First-principles data

We ran PBEsol on a Ru substitutional on In (Ru_In) in bixbyite indium oxide (S6-symmetric In site, charge +2, 3 unpaired electrons) and found that its on-site force constant of Ru (softest direction) is 23.8 eV/Å², its on-site force constant of Ru (intermediate direction) is 33.2 eV/Å² and its on-site force constant of Ru (stiffest direction) is 33.2 eV/Å².